Calculated properties

Crystal  Symmetry  System  Theory  Remark  Result
GaSeBr  P2_1/m  at the lattice parameters of GaSeCl  SevenNet-0+D3(BJ) (machine-learned potential)  doubtful: it relaxed to a cell whose proportions differ from the given one's by over 8%; without LO-TO splitting  highest optical phonon frequency at Γ 312 1/cm
AgK2OBr  P4/mmm  -  GAM  -  electron effective mass m* 0.33 m₀
ordered Ge0.8Sn0.2Te  R-3m  -  PET-MAD-S 1.6 (machine-learned potential)  without LO-TO splitting  highest optical phonon frequency at Γ 165 1/cm
PdNb2  I4/mcm  (001) biaxial strain, ε = -2.4%  DFT-HSE06  -  average volume per atom 16.7 Å³/atom
SnInF5  Immm  -  DFT-r2SCAN  -  electron effective mass m* 0.56 m₀
Ti3W3Al2C4  P3m1  -  TPSS  -  density of states within about 0.4 eV of the Fermi energy 0.386 states/eV per atom
Sn2NaAgF6  R3  -  PBEsol+D3(BJ)  doubtful: it includes the strain energy of another functional's geometry  E_f -2.08 eV atom⁻¹
MoScN3  Ama2  -  DFT-HSE06  -  average volume per atom 13.0 Å³/atom
GaMgIr2  Fm-3m  -  DFT-HSE06  -  density of states within about 0.2 eV of the Fermi energy 0.193 states/eV per atom; average electron speed at the Fermi level 12.73 10⁵ m/s
Ag2CaS2  P-3m1  -  DFT-r2SCAN  -  E_f -1.04 eV atom⁻¹
CdZn2BeSe4  P-42m  -  DFT (LDA)  -  computed direct band gap 1.190 eV
AuHgBa2As2  P-6m2  -  DFT-r2SCAN  -  D_calc 7.838 g/cm³; mean nearest-neighbour (NN) spacing 2.969 Å; a 4.698 Å; average Hg-site bond length (3 nearest neighbors) 2.712 Å